Simulation summary

## aqueous oxidation of the Si-Si bond of SiH-Si at a corner of a ten-atom cage cut from silicon and capped with H, as on a (111) face (a cluster model of silicon) by peracetic acid with HF, 3 additional explicit water molecules, 1 M preassociated etchant, stepwise oxidation
LC-ωPBE-D3(BJ)/SMD//B3LYP-D4 results
remark: this method missed its lab check; in ωB97M-V/SMD it lies below a neighboring minimum, so is no barrier from that side
Gibbs energy of the first transition state relative to the separated reactants (Si-O forms and H transfer, 25 °C): 112.5 kJ/mol

## Si–N bond cleavage by H₃PO₄ at SiF₂-NH in the SiF₂NH(SiH₂NH) ring (silicon nitride cluster model) in aqueous solution, microsolvated by 3 extra waters, 1 mol/L etchant, associative route
ωB97M-V/C-PCM//B3LYP-D4 results
remark: this method missed its lab check; no saddle was found, so a constrained structure stands in for it
Gibbs energy of the first transition state relative to the separated reactants (Si-O forms, 25 °C): 35.8 kJ/mol

## Ge–Ge bond cleavage in Ge(OH)₃-GeH₃ (Ge cluster model) by H2O, assisted by H₃PO₄, in aqueous solution, microsolvated by 3 extra waters, 1 mol/L etchant, associative route
ωB97M-V/SMD//B3LYP-D4 results
remark: this method missed its lab check; in ωB97M-V/SMD it lies below a neighboring minimum, so is no barrier from that side
Gibbs energy of the first transition state relative to the separated reactants (Ge-O forms and H transfer, 25 °C): 38.8 kJ/mol
Gibbs energy of the fourth transition state relative to the separated reactants (Ge-Ge breaks and H transfer, 25 °C): 161.1 kJ/mol
Gibbs energy of the fifth transition state relative to the separated reactants (2 H transfers, 25 °C): 156.7 kJ/mol

## reaction of the F⁻ anion with SiF₃–OSiH₃ (model compound for SiO₂) that cleaves the Si–O linkage in water, without additional explicit water molecules, etchant 1 mol L⁻¹, associative route
ωB97M-V/SMD//B3LYP-D4 results
remark: this method missed its lab check; the vibrations don't confirm a saddle; with so few waters the separated reactants lie too high, so the etchant seems too reactive
Gibbs energy of the first transition state relative to the separated reactants (Si-F forms, 25 °C): 18.1 kJ/mol

## Ge–Ge bond cleavage in GeH₂(OH)-GeH₃ (Ge cluster model) by H2O, assisted by NH₃, in aqueous solution, microsolvated by 3 extra waters, 1 mol/L etchant, associative route
r2SCAN-D4/SMD//B3LYP-D4 results
remark: this method missed its lab check; in ωB97M-V/SMD it lies below a neighboring minimum, so is no barrier from that side
Gibbs energy of the first transition state relative to the separated reactants (Ge-O forms and H transfer, 25 °C): 38.7 kJ/mol

## SiH(OH)₂-SiH₃ + OH⁻ + N(CH₃)₄⁺ (aqueous Si–Si cleavage, Si cluster model), 3 more waters included explicitly, 1 mol dm⁻³ etchant with its components already associated, proceeds associatively
ωB97M-V/C-PCM//B3LYP-D4 results
remark: this method missed its lab check; no saddle was found, so a constrained structure stands in for it
Gibbs energy of the first transition state relative to the separated reactants (Si-O forms, 25 °C): 16.1 kJ/mol